When ordered Ge$_{0.5}$Si$_{0.5}$O$_2$ (Cmmm) ((100) biaxial strain, ε = -1%) is calculated with HSE06@PBE, the calculated smallest direct gap is 5.342 eV. When ordered AlP$_{0.25}$As$_{0.75}$ (Pc) (same cell size and shape as Ga$_4$PAs$_3$) is calculated with DFT-PBEsol, the calculated smallest direct gap is 1.279 eV.